Simulation summary

Formula & Space group & System & Theory & Remark & Result \\
\hline
ZnBeS$_2$(100) surface & Pna2$_1$ & 6.2 Å film & DFT (LDA) & - & ionisation energy 6.49 eV \\
RhCrV$_2$Ta$_2$ & Pm & - & DFT-r2SCAN & - & cell volume per atom 14.6 Å³/atom \\
La3BiO & R-3m & Ge substituting for Bi, 1 in 7 & DFT-PBEsol & - & substitutional energy 0.42 eV \\
Ca$_2$SrTe$_3$(001) surface & Immm & 6.8 Å film & vdW-DF3-opt2 & - & ionisation energy 4.22 eV \\
MgNi2Si2 & I4/mmm & (100) surface, 7.6 Å film & DFT-HSE06 & - & electron work function 4.65 eV \\
SnZnY$_2$(100) surface & P2$_1$/m & 11.2 Å film & DFT-PBEsol & - & E$_{surf}$ 1.27 J/m² \\
V$_5$TaC$_4$ & C2/m & - & DFT-PBEsol & - & cell volume per atom 10.6 Å³/atom \\
RhCs$_4$O$_4$(100) surface & I4/m & 4.3 Å film & DFT-r2SCAN & not the ground state & theoretical bandgap energy 0.93 eV \\